Task: estimate the DFT (r2SCAN) result for a Si dangling bond (backed by two Si and one Ge, a centre of the Pb family) near the interface of SiO<sub>2</sub> on Si<sub>0.5</sub>Ge<sub>0.5</sub>(001) with the in-plane lattice parameter of the Si<sub>0.5</sub>Ge<sub>0.5</sub> fixed to that of Si (0.9 Å into the Si0.5Ge0.5 from interface 1, total charge 0, reaction: Si-F + H2O → Si-OH + HF) (remark: one path at one site in one model; not checked against measurements).
Answer: transition state (TS) energy with the non-interacting neutral passivated defect and H<sub>2</sub>O gas molecule as the reference 0.85 eV and FS energy vs. lone neutral passivated center and H<sub>2</sub>O(g) -0.09 eV